Computed values

Mg3Pb3Cu4In4 [Cm], Cm order with 88% unlike pairs by LDA (remark: doubtful: it includes the strain energy of another functional's geometry) => energy relative to the C2/m order with 100% unlike pairs 3.458 meV/atom
ordered K2Cd0.5Zn0.5Sn [C2/m], ordered C2/m structure with 33% unlike-atom pairs by PET-OMAD-S (machine-learned potential) => energy relative to the C2/m order with 100% unlike pairs 0.153 meV/atom
Rb4CuAgP2 [Cm] by r²SCAN => energy relative to the C2/m order with 100% unlike pairs 1.771 meV/atom